Relaxed structures from a DFT study of Sn on Ga's site in Ga3AlAs4 (P-43m)

They can include metastable forms and reference structures, such as a clean host or a free molecule. Learned potentials proposed many of the starting structures, and made any amorphous part.

A periodic cell (Al6As24Ga17Sn, charge +1), relaxed in r2SCAN:
48
Lattice="-5.6712 -5.6712 5.6712 -5.6712 5.6712 5.6712 -5.6712 0 -11.3425" pbc="T T T"
As -7.167 1.35 -7.019
Ga -8.461 -2.796 -5.711
Al -5.633 -0.009 -5.655
Ga -8.534 2.876 -5.654
As -9.826 -4.323 -4.344
As -7.066 -1.412 -4.253
As -9.924 1.425 -4.256
Ga -8.457 0.044 -2.865
Sn -11.333 -2.826 -2.849
Ga -2.828 -0.002 -2.843
Ga -11.33 2.854 -2.848
As -4.245 -1.402 -1.418
As -12.738 1.429 -1.438
As -7.067 1.441 -1.42
As -9.915 4.259 -1.425
As -9.83 -1.329 -1.346
Ga -8.46 -2.855 0.025
Al -11.35 0.042 0.022
Al -5.666 0.007 -0.011
Ga -8.496 2.845 -0.006
As -9.911 -4.245 1.418
As -12.738 -1.416 1.409
As -7.073 -1.399 1.417
As -9.909 1.435 1.417
As -4.261 1.428 1.407
As -7.082 4.269 1.402
Ga -11.323 -2.826 2.828
Ga -5.671 -2.826 2.824
Ga -8.498 0.009 2.827
Ga -2.863 -0.02 2.795
Ga -11.318 2.846 2.838
Ga -5.679 2.847 2.813
Ga -14.132 -0.02 2.859
As -7.083 -4.245 4.234
As -9.925 -1.397 4.239
As -4.258 -1.413 4.248
As -12.734 1.427 4.247
As -7.088 1.438 4.236
Ga -8.537 -2.857 5.625
Al -5.651 0.043 5.632
Al -5.693 5.661 5.638
Al -11.333 0.007 5.669
Ga -8.502 2.846 5.659
As -7.169 -1.329 6.998
As -9.927 1.439 7.075
As -7.081 4.258 7.079
Ga -8.538 0.044 8.521
As -9.932 -1.412 9.906

A periodic cell (Al6As24Ga17Sn, charge -1), relaxed in r2SCAN:
48
Lattice="-5.6712 -5.6712 5.6712 -5.6712 5.6712 5.6712 -5.6712 0 -11.3425" pbc="T T T"
Ga -8.448 0.031 -8.453
As -6.932 1.536 -7.244
As -9.896 -1.407 -7.05
Ga -8.44 2.785 -5.761
Ga -8.44 -2.891 -5.721
Al -5.725 0.04 -5.717
As -9.765 -4.519 -4.421
As -7.119 -1.404 -4.25
As -9.888 1.405 -4.283
As -4.255 1.375 -4.238
Sn -10.819 -2.313 -3.376
Ga -11.296 2.835 -2.892
Ga -5.679 -2.781 -2.813
Ga -8.501 0.015 -2.782
Ga -2.822 0.001 -2.816
As -12.701 1.384 -1.485
As -7.104 -4.242 -1.426
As -4.257 -1.395 -1.391
As -7.063 1.454 -1.396
As -9.949 4.245 -1.399
As -9.808 -1.296 -1.154
Al -5.689 0.005 0.017
Ga -8.525 2.84 0.012
Ga -8.464 -2.871 0.096
Al -11.369 0.044 0.076
As -12.743 -1.474 1.404
As -1.442 -1.433 1.429
As -4.265 1.371 1.43
As -7.096 4.254 1.415
As -7.09 -1.392 1.472
As -9.946 1.466 1.47
Ga -11.328 -2.849 2.82
Ga -5.679 2.812 2.798
Ga -5.681 -2.778 2.884
Ga -14.136 -0.102 2.855
Ga -8.525 0.031 2.862
As -9.969 -1.405 4.233
As -4.283 4.2 4.232
As -7.088 -4.242 4.278
As -7.087 1.438 4.254
Ga -8.611 -2.869 5.635
Al -5.702 5.579 5.635
Al -11.369 0.016 5.671
Al -5.7 -0.02 5.7
Ga -8.528 2.826 5.682
As -7.374 -1.288 6.976
As -10.003 1.47 7.1
Ga -8.62 0.051 8.534

A periodic cell (Al6As24Ga17Sn, atomic moments summing to 0.5 μB), relaxed in r2SCAN:
48
Lattice="-5.6712 -5.6712 5.6712 -5.6712 5.6712 5.6712 -5.6712 0 -11.3425" pbc="T T T"
As -7.179 1.311 -7.002
Ga -8.468 -2.804 -5.699
Ga -8.528 2.864 -5.665
Al -5.647 -0.019 -5.647
As -9.801 -4.381 -4.376
As -9.929 1.43 -4.256
As -7.077 -1.409 -4.24
Sn -11.319 -2.823 -2.855
Ga -8.464 0.052 -2.855
Ga -5.655 -2.822 -2.823
Ga -2.82 -0.007 -2.845
Ga -11.334 2.859 -2.848
As -4.245 -1.406 -1.414
As -12.739 1.433 -1.436
As -7.06 1.446 -1.425
As -9.916 4.266 -1.43
As -9.811 -1.289 -1.307
Ga -8.461 -2.842 0.026
Al -11.345 0.049 0.029
Al -5.668 0.007 -0.012
Ga -8.497 2.845 -0.013
As -9.904 -4.251 1.414
As -12.731 -1.429 1.4
As -7.072 -1.397 1.426
As -1.411 -1.405 1.409
As -4.253 1.418 1.399
As -9.915 1.454 1.423
As -7.076 4.258 1.395
Ga -11.318 -2.834 2.818
Ga -5.678 -2.824 2.832
Ga -14.12 -0.031 2.845
Ga -8.502 0.022 2.824
Ga -2.87 -0.032 2.812
Ga -5.666 2.841 2.804
As -7.088 -4.241 4.241
As -9.926 -1.401 4.227
As -7.086 1.448 4.229
As -4.268 -1.423 4.258
As -12.74 1.425 4.256
Ga -8.537 -2.841 5.632
Al -5.663 0.046 5.632
Al -5.68 5.649 5.625
Al -11.328 0.007 5.666
Ga -8.498 2.846 5.66
As -7.195 -1.292 6.98
As -9.937 1.453 7.076
Ga -8.543 0.055 8.514
As -9.923 -1.415 9.895

A periodic cell (Al6As24Ga17Sn, charge -1), relaxed in r2SCAN with forces of up to 0.10 eV/Å left:
48
Lattice="-5.6712 -5.6712 5.6712 -5.6712 5.6712 5.6712 -5.6712 0 -11.3425" pbc="T T T"
As -7.084 -1.421 -9.897
Ga -8.559 -0.062 -8.432
As -7.192 1.294 -6.878
Ga -8.426 -2.8 -5.669
Al -11.325 -5.64 -5.631
Al -5.616 -0.031 -5.605
Ga -8.536 2.88 -5.623
As -9.658 -4.374 -4.318
As -7.062 -1.402 -4.201
As -9.905 1.424 -4.234
Sn -12.013 -3.536 -3.537
Ga -5.667 2.798 -2.864
Ga -8.551 -0.041 -2.758
Ga -2.817 -0.001 -2.828
Ga -14.235 0.085 -2.776
Ga -11.337 2.812 -2.845
As -10.049 -1.523 -1.541
As -7.072 -4.226 -1.368
As -4.245 -1.417 -1.415
As -12.727 1.431 -1.403
As -7.08 1.414 -1.411
As -9.91 4.249 -1.421
Ga -8.56 -2.741 -0.053
Al -11.266 -0.036 -0.048
Al -5.655 0.012 0.007
Ga -8.488 2.846 0
As -9.869 -4.246 1.415
As -12.7 -1.427 1.408
As -7.104 -1.387 1.407
As -9.92 1.432 1.403
As -4.22 1.422 1.421
As -7.068 4.273 1.407
Ga -5.734 -2.837 2.829
Ga -8.515 0.023 2.823
Ga -11.34 2.818 2.849
Ga -5.658 2.839 2.798
Ga -14.055 -0.054 2.896
As -9.977 -1.388 4.204
As -7.081 1.453 4.22
As -7.099 -4.245 4.268
As -4.318 -1.475 4.298
As -4.281 4.252 4.253
Ga -8.545 -2.762 5.631
Al -5.657 0.077 5.649
Al -11.327 0.026 5.679
Ga -8.488 2.844 5.681
As -7.212 -1.186 6.999
As -9.944 1.464 7.106

A periodic cell (Al6As24Ga17Sn, charge -1), relaxed in r2SCAN with forces of up to 0.27 eV/Å left:
48
Lattice="-5.6712 -5.6712 5.6712 -5.6712 5.6712 5.6712 -5.6712 0 -11.3425" pbc="T T T"
As -7.1 -1.35 -9.875
Ga -8.556 0.003 -8.408
As -7.216 1.267 -6.791
Al -11.314 -5.626 -5.623
Ga -8.493 -2.805 -5.646
Ga -8.571 2.873 -5.597
Al -5.646 -0.038 -5.537
As -9.695 -4.385 -4.276
As -7.106 -1.423 -4.176
As -9.977 1.467 -4.208
Sn -11.755 -3.106 -3.169
Ga -5.702 -2.837 -2.785
Ga -8.584 -0.01 -2.801
Ga -2.815 0.03 -2.762
Ga -5.7 2.809 -2.826
Ga -11.365 2.879 -2.805
As -10.067 -1.48 -1.494
As -4.278 -1.38 -1.386
As -7.131 1.419 -1.386
As -12.771 1.475 -1.4
As -9.931 4.279 -1.378
As -7.096 -4.217 -1.345
Ga -8.596 -2.789 -0.016
Al -11.368 -0.002 -0.018
Al -5.68 0.044 0.046
Ga -8.52 2.864 0.031
As -12.735 -1.441 1.434
As -7.177 -1.343 1.422
As -9.973 1.448 1.416
As -7.1 4.313 1.427
As -9.9 -4.247 1.478
As -4.229 1.467 1.454
Ga -5.684 2.9 2.812
Ga -5.775 -2.744 2.857
Ga -14.07 -0.046 2.915
Ga -8.568 0.06 2.86
As -10.012 -1.37 4.242
As -7.12 1.525 4.215
As -7.096 -4.19 4.335
As -4.333 -1.404 4.323
Al -5.709 0.15 5.63
Ga -8.563 -2.716 5.676
Al -11.346 0.055 5.716
Ga -8.518 2.896 5.714
As -7.326 -1.021 6.927
As -10.006 1.543 7.135
Ga -8.622 0.158 8.564
As -9.95 -1.385 9.936

A periodic cell (Al12As48Ga35Sn, atomic moments summing to 0.5 μB), relaxed in r2SCAN:
96
Lattice="5.6712 11.3425 5.6712 5.6712 5.6712 -11.3425 -5.6712 11.3425 -5.6712" pbc="T T T"
Ga 0.003 14.175 -14.172
As 4.244 12.762 -12.754
As 1.415 15.608 -12.759
As 4.255 18.432 -12.755
Ga 2.836 14.173 -11.339
Al -0.007 16.975 -11.299
Al 5.67 17.006 -11.338
Ga 2.86 19.846 -11.313
As 4.165 10.019 -10.01
As 1.409 12.768 -9.941
As -1.427 15.578 -9.902
As 4.25 15.599 -9.924
As 1.411 18.432 -9.928
As 7.083 18.426 -9.925
As 4.266 21.273 -9.908
Sn 5.686 8.441 -8.493
Ga -2.826 11.344 -8.506
Ga 2.809 11.372 -8.494
Ga 0.009 14.165 -8.517
Ga 5.671 14.18 -8.503
Ga 2.836 17.012 -8.502
Ga 5.671 19.837 -8.504
Ga 2.835 22.685 -8.497
Ga 8.505 22.682 -8.505
As 1.413 9.929 -7.086
As -1.382 12.752 -7.11
As 4.256 12.764 -7.082
As 1.416 15.593 -7.097
As 7.088 15.597 -7.084
As 4.258 18.426 -7.085
As 1.413 21.266 -7.089
As 7.074 21.265 -7.103
As 4.258 24.102 -7.082
As 7.183 10.049 -6.99
As 4.097 6.976 -6.932
Al -0.004 5.668 -5.66
Ga -2.83 8.501 -5.67
Al -0.002 11.338 -5.664
Ga -2.774 14.183 -5.727
Ga 2.832 14.179 -5.667
Ga 8.512 14.177 -5.666
Al 0.006 17 -5.678
Al 5.667 17.003 -5.665
Ga 2.837 19.843 -5.674
Ga 8.48 19.834 -5.694
Al 5.672 22.674 -5.67
Ga 2.832 25.513 -5.665
Ga 2.772 8.513 -5.607
Al 5.663 11.374 -5.633
As -4.106 12.641 -4.419
As -1.393 9.905 -4.255
As 1.413 12.759 -4.255
As -1.415 15.6 -4.253
As 1.42 18.418 -4.271
As 7.082 18.426 -4.253
As 4.253 21.264 -4.255
As 1.384 7.082 -4.222
As 4.245 9.93 -4.249
As 7.087 12.78 -4.236
As 4.251 15.594 -4.248
As 9.929 15.606 -4.247
Ga 0.021 19.839 -2.854
Ga 0.003 2.832 -2.831
Ga 2.838 5.672 -2.832
Ga -0.01 8.49 -2.816
Ga 5.667 8.504 -2.833
Ga -2.793 11.305 -2.835
Ga 2.825 11.339 -2.823
Ga 0.003 14.175 -2.831
Ga 5.654 14.167 -2.815
Ga 2.837 17.011 -2.833
Ga 8.46 16.971 -2.826
Ga -2.801 17.053 -2.841
Ga 5.669 19.845 -2.832
As 1.421 4.255 -1.415
As 4.256 7.086 -1.411
As 1.407 9.923 -1.415
As 4.244 12.749 -1.404
As 1.419 15.595 -1.416
As 7.058 15.577 -1.402
As -1.391 18.448 -1.412
As 4.258 18.426 -1.414
As 1.432 21.248 -1.447
Al 0.008 5.691 -0.018
Ga 2.839 8.51 0.001
Al 5.671 11.334 0.005
Ga 2.833 14.171 0.009
Al 0.006 17.007 0.003
Al 0.006 22.638 -0.046
As 1.415 7.095 1.415
As 4.258 9.924 1.418
As 7.083 12.756 1.419
As 4.251 15.594 1.422
As 1.415 18.433 1.416
Ga 2.835 11.335 2.835
As 4.257 12.755 4.255

A periodic cell (Al12As48Ga35Sn, charge +1), relaxed in r2SCAN:
96
Lattice="5.6712 11.3425 5.6712 5.6712 5.6712 -11.3425 -5.6712 11.3425 -5.6712" pbc="T T T"
As 1.42 15.59 -12.754
Ga 2.845 14.177 -11.334
Al 0.02 16.985 -11.313
Ga 2.871 19.823 -11.305
As 4.173 10.004 -10.003
As 1.405 12.768 -9.933
As -1.422 15.59 -9.92
As 4.258 15.6 -9.925
As 1.418 18.426 -9.918
As 4.266 21.275 -9.918
Sn 5.67 8.506 -8.511
Ga 2.8 11.38 -8.482
Ga 0.002 14.182 -8.507
Ga 5.673 14.183 -8.507
Ga 2.841 17.009 -8.499
Ga 5.671 19.842 -8.509
Ga 2.834 22.681 -8.501
Ga 5.674 25.515 -8.506
As 1.406 9.932 -7.084
As -1.406 12.755 -7.101
As 4.254 12.768 -7.085
As 1.416 15.597 -7.088
As 7.086 15.597 -7.088
As 4.254 18.432 -7.088
As 1.411 21.267 -7.089
As 7.075 21.273 -7.098
As 4.254 24.102 -7.09
As 4.168 7.012 -7.01
As 7.169 10.002 -7.012
Al -0.001 11.351 -5.664
Ga -2.796 14.206 -5.708
Ga 2.829 14.182 -5.667
Ga 8.502 14.174 -5.677
Al 0.009 17.02 -5.677
Al 5.661 17.006 -5.677
Ga 8.473 19.824 -5.712
Ga 2.834 19.851 -5.675
Al 5.665 22.683 -5.672
Ga 2.795 8.532 -5.633
Al 5.651 11.372 -5.641
As -1.405 9.916 -4.262
As -4.168 12.683 -4.336
As 1.418 12.759 -4.251
As -1.404 15.602 -4.258
As 4.251 15.596 -4.255
As 9.924 15.59 -4.257
As 1.424 18.428 -4.259
As 7.078 18.427 -4.263
As 4.255 21.266 -4.255
As 1.403 7.081 -4.242
As 4.251 9.929 -4.249
As 7.09 12.768 -4.243
Ga -2.8 17.049 -2.863
Ga 8.466 16.977 -2.861
Ga 2.844 5.678 -2.836
Ga 0.003 8.51 -2.829
Ga 5.67 8.507 -2.834
Ga -2.799 11.306 -2.812
Ga 2.832 11.346 -2.827
Ga 0.005 14.177 -2.834
Ga 5.658 14.176 -2.833
Ga 2.836 17.012 -2.835
Ga 0.011 19.85 -2.849
Ga 5.668 19.848 -2.838
Ga 2.836 22.686 -2.842
As 1.419 4.259 -1.425
As -1.421 7.095 -1.425
As 4.257 7.089 -1.415
As 1.416 9.926 -1.414
As -1.408 12.754 -1.413
As 4.251 12.758 -1.413
As 1.417 15.594 -1.419
As 7.071 15.588 -1.41
As -1.402 18.442 -1.417
As 4.254 18.433 -1.42
As 1.425 21.262 -1.427
Al 0.022 5.702 -0.03
Ga 2.843 8.514 -0.004
Al 0.009 11.339 0.007
Al 5.671 11.343 -0.002
Ga 2.837 14.179 0.001
Ga 8.505 14.175 -0.004
Al 0.006 17.012 -0.004
Al 5.664 17.017 -0.001
Ga 2.835 19.845 0
As 1.419 7.097 1.413
As 4.26 9.926 1.413
As 1.42 12.759 1.418
As 7.087 12.76 1.414
As 4.256 15.598 1.416
As 1.416 18.429 1.417
Ga 2.832 11.333 2.827
Ga 5.673 14.178 2.828
Ga 2.836 17.01 2.831
As 4.254 12.754 4.244
Al 5.651 11.311 5.639

A periodic cell (Al6As24Ga17Sn, charge +1), relaxed in HSE06:
48
Lattice="-5.6712 -5.6712 5.6712 -5.6712 5.6712 5.6712 -5.6712 0 -11.3425" pbc="T T T"
As -7.167 1.35 -7.019
Ga -8.461 -2.796 -5.711
Al -5.633 -0.009 -5.655
Ga -8.534 2.876 -5.654
As -9.826 -4.323 -4.344
As -7.066 -1.412 -4.253
As -9.924 1.425 -4.256
Ga -8.457 0.044 -2.865
Sn -11.333 -2.826 -2.849
Ga -2.828 -0.002 -2.843
Ga -11.33 2.854 -2.848
As -4.245 -1.402 -1.418
As -12.738 1.429 -1.438
As -7.067 1.441 -1.42
As -9.915 4.259 -1.425
As -9.83 -1.329 -1.346
Ga -8.46 -2.855 0.025
Al -11.35 0.042 0.022
Al -5.666 0.007 -0.011
Ga -8.496 2.845 -0.006
As -9.911 -4.245 1.418
As -12.738 -1.416 1.409
As -7.073 -1.399 1.417
As -9.909 1.435 1.417
As -4.261 1.428 1.407
As -7.082 4.269 1.402
Ga -11.323 -2.826 2.828
Ga -5.671 -2.826 2.824
Ga -8.498 0.009 2.827
Ga -2.863 -0.02 2.795
Ga -11.318 2.846 2.838
Ga -5.679 2.847 2.813
Ga -14.132 -0.02 2.859
As -7.083 -4.245 4.234
As -9.925 -1.397 4.239
As -4.258 -1.413 4.248
As -12.734 1.427 4.247
As -7.088 1.438 4.236
Ga -8.537 -2.857 5.625
Al -5.651 0.043 5.632
Al -5.693 5.661 5.638
Al -11.333 0.007 5.669
Ga -8.502 2.846 5.659
As -7.169 -1.329 6.998
As -9.927 1.439 7.075
As -7.081 4.258 7.079
Ga -8.538 0.044 8.521
As -9.932 -1.412 9.906

A periodic cell (Al6As24Ga17Sn, net moment 1 μB), relaxed in HSE06:
48
Lattice="-5.6712 -5.6712 5.6712 -5.6712 5.6712 5.6712 -5.6712 0 -11.3425" pbc="T T T"
As -7.169 1.324 -7.012
Ga -8.47 -2.807 -5.697
Al -5.65 -0.016 -5.651
Ga -8.522 2.868 -5.67
As -9.806 -4.374 -4.367
As -9.925 1.436 -4.258
As -7.072 -1.414 -4.242
Sn -11.317 -2.816 -2.857
Ga -8.469 0.043 -2.858
Ga -5.655 -2.824 -2.82
Ga -2.825 -0.005 -2.844
Ga -11.33 2.865 -2.848
As -4.249 -1.403 -1.41
As -12.737 1.44 -1.44
As -7.067 1.443 -1.429
As -9.913 4.266 -1.422
As -9.821 -1.295 -1.312
Ga -8.466 -2.838 0.024
Al -11.352 0.045 0.023
Al -5.672 0.013 -0.012
Ga -8.497 2.842 -0.009
As -9.907 -4.252 1.412
As -12.726 -1.431 1.404
As -7.073 -1.395 1.426
As -1.413 -1.408 1.405
As -9.924 1.448 1.418
As -4.253 1.42 1.397
As -7.075 4.265 1.394
Ga -11.316 -2.834 2.822
Ga -5.679 -2.826 2.832
Ga -14.122 -0.033 2.844
Ga -8.5 0.03 2.824
Ga -2.865 -0.025 2.811
Ga -5.67 2.837 2.801
As -7.084 -4.248 4.241
As -9.922 -1.396 4.226
As -7.078 1.443 4.24
As -4.265 -1.423 4.254
As -12.745 1.426 4.255
Ga -8.531 -2.84 5.63
Al -5.656 0.039 5.64
Al -5.678 5.65 5.631
Al -11.328 0.012 5.663
Ga -8.502 2.842 5.662
As -7.188 -1.3 6.986
As -9.936 1.447 7.082
Ga -8.539 0.048 8.518
As -9.933 -1.419 9.894

A periodic cell (Al6As24Ga17Sn, charge -1), relaxed in HSE06 with forces of up to 0.19 eV/Å left:
48
Lattice="-5.6712 -5.6712 5.6712 -5.6712 5.6712 5.6712 -5.6712 0 -11.3425" pbc="T T T"
Ga -8.428 0.047 -8.425
As -6.888 1.578 -7.285
As -9.893 -1.408 -7.051
Ga -8.426 2.757 -5.777
Ga -8.455 -2.893 -5.709
Al -5.758 0.054 -5.731
Al -11.366 -0.026 -5.637
As -9.778 -4.527 -4.406
As -7.118 -1.41 -4.251
As -9.893 1.41 -4.282
As -4.269 1.367 -4.251
Sn -10.796 -2.294 -3.397
Ga -11.298 2.838 -2.88
Ga -5.663 2.819 -2.854
Ga -5.681 -2.786 -2.813
Ga -8.508 0.009 -2.79
Ga -2.831 0.003 -2.816
As -12.711 1.394 -1.481
As -7.102 -4.246 -1.42
As -4.261 -1.395 -1.385
As -7.07 1.445 -1.405
As -9.958 4.257 -1.385
As -9.82 -1.301 -1.157
Al -5.688 0.013 0.019
Ga -8.521 2.841 0.007
Ga -8.468 -2.871 0.096
Al -11.38 0.043 0.072
As -12.751 -1.485 1.393
As -1.446 -1.429 1.443
As -4.254 1.363 1.445
As -7.099 4.264 1.413
As -7.087 -1.391 1.47
As -9.949 1.465 1.459
Ga -5.682 2.813 2.796
Ga -5.681 -2.781 2.887
Ga -14.132 -0.107 2.86
Ga -8.522 0.038 2.858
As -9.965 -1.405 4.226
As -4.278 4.187 4.24
As -7.09 -4.246 4.28
As -7.075 1.431 4.258
Ga -8.613 -2.872 5.638
Al -5.705 5.571 5.636
Al -11.36 0.017 5.671
Ga -8.515 2.829 5.679
As -7.371 -1.295 6.986
As -9.994 1.475 7.098
Ga -8.623 0.049 8.541

A periodic cell (Al6As24Ga17Sn, charge +1), relaxed in DD-RSH-CAM:
48
Lattice="-5.6712 -5.6712 5.6712 -5.6712 5.6712 5.6712 -5.6712 0 -11.3425" pbc="T T T"
As -7.152 1.356 -7.026
Ga -8.465 -2.796 -5.708
Al -5.636 -0.011 -5.654
Ga -8.531 2.873 -5.655
As -9.841 -4.316 -4.337
As -7.065 -1.412 -4.254
As -9.928 1.426 -4.257
Ga -8.461 0.042 -2.866
Sn -11.331 -2.825 -2.846
Ga -2.827 0 -2.844
Ga -11.334 2.853 -2.845
As -4.246 -1.399 -1.418
As -9.842 -1.336 -1.354
As -12.739 1.424 -1.432
As -7.067 1.436 -1.42
As -9.919 4.264 -1.423
Ga -8.462 -2.852 0.024
Al -11.348 0.041 0.02
Al -5.665 0.008 -0.013
Ga -8.496 2.846 -0.008
As -9.915 -4.248 1.413
As -12.737 -1.412 1.404
As -7.071 -1.395 1.413
As -9.912 1.434 1.413
As -4.26 1.424 1.403
As -7.079 4.27 1.4
Ga -11.325 -2.827 2.827
Ga -5.672 -2.827 2.824
Ga -8.499 0.01 2.827
Ga -2.861 -0.018 2.798
Ga -11.318 2.846 2.839
Ga -5.676 2.846 2.813
Ga -14.135 -0.018 2.857
As -7.081 -4.247 4.242
As -9.928 -1.395 4.241
As -4.261 -1.413 4.248
As -7.082 1.434 4.239
As -12.735 1.425 4.25
Ga -8.535 -2.852 5.628
Al -5.648 0.041 5.634
Al -5.69 5.661 5.637
Al -11.334 0.008 5.668
Ga -8.501 2.847 5.658
As -7.152 -1.337 7.007
As -9.929 1.437 7.072
As -7.078 4.263 7.077
Ga -8.536 0.042 8.518
As -9.93 -1.411 9.909

A periodic cell (Al6As24Ga17Sn, net moment 1 μB), relaxed in DD-RSH-CAM:
48
Lattice="-5.6712 -5.6712 5.6712 -5.6712 5.6712 5.6712 -5.6712 0 -11.3425" pbc="T T T"
As -7.157 1.334 -7.02
Ga -8.471 -2.802 -5.697
Al -5.649 -0.014 -5.654
Ga -8.52 2.873 -5.672
As -9.819 -4.361 -4.358
As -9.925 1.434 -4.262
As -7.068 -1.411 -4.246
Sn -11.318 -2.812 -2.856
Ga -8.471 0.039 -2.861
Ga -5.653 -2.825 -2.823
Ga -2.825 -0.003 -2.844
Ga -11.33 2.865 -2.849
As -4.251 -1.4 -1.41
As -12.736 1.437 -1.436
As -7.067 1.439 -1.426
As -9.917 4.268 -1.419
As -9.834 -1.306 -1.323
Ga -8.469 -2.843 0.021
Al -11.355 0.041 0.019
Al -5.671 0.014 -0.012
Ga -8.497 2.843 -0.009
As -9.912 -4.254 1.411
As -12.726 -1.426 1.404
As -7.072 -1.394 1.419
As -1.41 -1.406 1.403
As -9.927 1.442 1.412
As -4.257 1.419 1.397
As -7.072 4.268 1.392
Ga -11.317 -2.834 2.825
Ga -5.677 -2.827 2.829
Ga -14.127 -0.031 2.847
Ga -8.499 0.029 2.824
Ga -2.862 -0.024 2.809
Ga -5.673 2.836 2.804
As -7.08 -4.25 4.243
As -9.922 -1.395 4.233
As -7.076 1.437 4.245
As -4.267 -1.419 4.254
As -12.741 1.424 4.255
Ga -8.528 -2.845 5.633
Al -5.652 0.036 5.643
Al -5.68 5.653 5.635
Al -11.328 0.013 5.663
Ga -8.502 2.842 5.661
As -7.175 -1.31 6.994
As -9.934 1.441 7.08
Ga -8.536 0.043 8.521
As -9.938 -1.415 9.899

A periodic cell (Al6As24Ga17Sn, charge -1), relaxed in DD-RSH-CAM:
48
Lattice="-5.6712 -5.6712 5.6712 -5.6712 5.6712 5.6712 -5.6712 0 -11.3425" pbc="T T T"
Ga -8.43 0.046 -8.433
As -6.889 1.57 -7.278
As -9.894 -1.399 -7.046
Ga -8.425 2.767 -5.776
Ga -8.455 -2.889 -5.71
Al -5.749 0.052 -5.729
Al -11.366 -0.023 -5.637
As -9.787 -4.519 -4.406
As -7.119 -1.4 -4.258
As -9.887 1.404 -4.29
As -4.271 1.365 -4.247
Sn -10.796 -2.292 -3.397
Ga -11.292 2.84 -2.888
Ga -5.679 -2.779 -2.819
Ga -8.511 0.007 -2.787
Ga -2.827 0.002 -2.816
Ga -5.66 2.823 -2.85
As -12.701 1.392 -1.479
As -7.098 -4.245 -1.427
As -4.26 -1.393 -1.385
As -7.067 1.445 -1.399
As -9.961 4.252 -1.38
As -9.831 -1.304 -1.158
Al -5.69 0.008 0.016
Ga -8.523 2.837 0.011
Ga -8.47 -2.879 0.092
Al -11.383 0.044 0.076
As -12.753 -1.476 1.399
As -1.448 -1.431 1.437
As -4.263 1.359 1.438
As -7.095 4.263 1.409
As -7.09 -1.391 1.463
As -9.95 1.458 1.462
Ga -5.682 2.814 2.795
Ga -5.675 -2.777 2.881
Ga -14.141 -0.105 2.866
Ga -8.521 0.035 2.861
As -9.965 -1.402 4.238
As -4.284 4.194 4.245
As -7.079 -4.247 4.278
As -7.074 1.432 4.261
Ga -8.608 -2.88 5.638
Al -5.71 5.571 5.639
Al -11.366 0.018 5.668
Ga -8.521 2.825 5.681
As -7.362 -1.296 6.986
As -9.998 1.463 7.095
Ga -8.618 0.049 8.547
